First-principles data

r2SCAN+SOC run on Ca3IrIn3Ge2(10-10) slab (P-62m, no. 189), 6.3 Å film finished: density of electronic states g(E) within roughly 0.2 eV on either side of the Fermi level = 0.754 states/eV per atom
BEEF-vdW run on ScIrSn(10-10) slab (P-62m, no. 189), 13.0 Å film finished: workfunction = 4.24 eV
r2SCAN+D3(BJ) run on vanadyl dibromide (VOBr2) (Immm, no. 71), 2D sheet, 1 layer finished: energy of cleavage = 0.27 J m⁻²
r²SCAN run on RbCO2 (Pbam, no. 55) finished: computed Eg^dir = 3.414 eV